DFT results

tetragonal ordered Hf₀.₅Ti₀.₅N (space group No. 123), Pb_Ti center, 1 out of 8 by optB88-vdW (remark: doubtful: it includes the strain energy of another functional's geometry) -> energy of substitution 7.8 eV
4H-SiC, B_Si center (site 2 of 2), 1 out of 16 by PBE+D3 -> energy of substitution 2.4 eV